Compound, Space group, Case, Functional, Remark, Result
monoclinic HfO2, -, "sulfur replacing oxygen adjacent to titanium replacing hafnium, charge -1, spin 1/2, on the O site with 3 Hf at a mean 2.08 Å, about C1 symmetry, nucleus: O with 1 Ti at 1.91 Å and 2 Hf at 2.03 to 2.12 Å, 1.91 Å from the atom with the most spin", DD-PBE0 on HSE06 geometries, -, a_iso(¹⁷O) 4.78 MHz; ¹⁷O anisotropic hfi parameter (A∥ − a)/2 0.35 MHz; nuclear quadrupole coupling constant of ¹⁷O -0.86 MHz; spin density integrated over the atom's Voronoi cell -0.001 electrons
monoclinic ZrO2, P21/c, "Mg on Zr's site next to Y on Zr's site, charge 0, spin 1/2, about C1 symmetry, nucleus: O with 3 Zr at 2.06 to 2.16 Å, 3.33 Å from the atom with the most spin", r2SCAN on HSE06 geometries, in a test radical the isotropic part was over 25% off the all-electron value, a_iso(¹⁷O) -18.3 MHz; ¹⁷O anisotropic hfi parameter (A∥ − a)/2 -15.1 MHz
alpha-Al2O3, -, "carbon replacing oxygen adjacent to fluorine replacing oxygen, charge 0, spin 1/2, about C1 symmetry, nucleus: O with 4 Al at 1.84 to 1.97 Å, 2.86 Å from the atom with the most spin", DD-PBE0 on HSE06 geometries, -, a_iso(¹⁷O) -13.4 MHz; ¹⁷O anisotropic hfi parameter (A∥ − a)/2 -3.25 MHz; nuclear quadrupole coupling constant of ¹⁷O 2.41 MHz; spin density integrated over the atom's Voronoi cell 0.020 electrons